First-principles data

crystal	system	functional	remark	mean ICOHP of the intact back bonds to Si, Ti before the modification (surface Si bonded to 1 N of the added atoms) [eV]	mean ICOHP of the intact back bonds to Si, Ti after the modification (surface Si bonded to 1 N of the added atoms) [eV]
TiSi2(C54)(001), rearranged from the bare surface, at 0.6 adsorbed N per nm²	1.57 nm² cell	r²SCAN+rVV10	a rebuilt layer, which a real surface needn't reach; from a provisional projection	-2.20	-2.11